Computed values

At the r2SCAN level, a neutral tellurium vacancy defect (v(Te)) (site 3 of 3) in Hg4 Se2 Te3 Zn1 [#8] (30-atom cell) shows an average outward displacement of the defect's nearest neighbors of -0.218 Å and a maximum host-atom displacement of 0.940 Å.
At the HSE06 level, P substituting for Si (site 1 of 3) in SiO2 [C2/m] (1 in 12) shows a theoretical largest Eg near the Fermi energy of 4.173 eV, a theoretical energy gap between occupied and unoccupied states of 2.669 eV, a total spin moment per cell of 1 Bohr magnetons and a largest atomic spin magnetic moment of 0.126 Bohr magnetons. Experimentally, undoped SiO2 (amorphous) has a band gap of 8.8 eV (photoconductivity threshold taken as the gap).
According to r2SCAN, the (100) surface of HfW2TiO8 [Imm2] (10.1 Å film) has a γ_surf of 1.00 J/m².
At the r2SCAN level, a neutral aluminum vacancy defect (v(Al)) in Al1 Ga2 In1 P4 [#156] (32-atom cell) (remark: doubtful: the moment doesn't fit the electron count, so bands are partly filled on this k-mesh) shows a theoretical largest Eg near the Fermi energy of 0.667 eV and a theoretical energy gap between occupied and unoccupied states of 0.000 eV.
At the PBEsol level, a (100)-oriented slab of As2 La1 Zn1 (about 8 Å thick (on the ordered crystal's own axes)) shows an a-axis length of 4.068 Å, a b of 10.22 Å, an avg. NN distance rNN of 2.620 Å and a z_max − z_min of the atomic positions of 6.958 Å.
According to r2SCAN+SOC, Ge1 La1 Rh1 [#12] has a density of states N(E) averaged over approximately EF ± 0.2 eV of 0.448 states/eV per atom.
At the PBEsol level, Ag1 As5 Ba8 [#82] shows a formation energy from the elements of -1.02 eV per atom.
At the LDA level, H4 Na2 Pd1 (101) [#139] (12.3 Å film) shows an ionization potential of 5.24 eV.
At the HSE06 level, C1 Mo2 Si1 [#187] shows a theoretical band-gap energy of 0.00 eV.
At the BEEF-vdW level, As1 C2 In1 V4 (11-20) [#187] (7.6 Å film) (remark: doubtful: it includes the strain energy of another functional's geometry) shows a γ_surf of 2.22 J/m².
According to HSE12s, Br1 In1 O4 Sb2 [#123] has a theoretical largest Eg near the Fermi energy of 1.893 eV and a theoretical energy gap between occupied and unoccupied states of 1.893 eV.
At the PET-OMat-S (machine-learned potential) level, Ge1 Hf1 Ni1 [#186] shows a C44 of 99.89 GPa, a Poisson's ratio (Hill) of 0.250, a polycrystalline P-wave velocity of 4.818 km s⁻¹, a speed of sound (shear waves, polycrystal) of 2.783 km s⁻¹ and an elastic Debye temperature θD of 367.0 K.